DFT results

Crystal & Space group & Method & Mean electron mass [electron masses] \\
\hline
CuSrSF & P4/nmm & PBEsol & 0.32 \\